Computed values

| compound | space group | case | functional | remark | ionization energy [eV] |
|---|---|---|---|---|---|
| chalcopyrite CdGeP2 | I-42d | (110) surface, 8.1 Å film | PBE | - | 5.31 |
| Mo2S3Se | C2/m, #12 | two-dimensional crystal, 3-layer stack | LDA | doubtful | 5.23 |
| SnBi2Te4 | - | two-dimensional crystal | PBEsol | - | 5.07 |
| (0001) GaAlO3 surface | R-3, #148 | 17.7 Å thick | HSE06@PBE | - | 7.94 |